Calculated properties

crystal & space group & method & ε(0) \\
\hline
Cd1 Mg2 O4 Zn1 & I$\bar{4}$ & PBEsol & 8 \\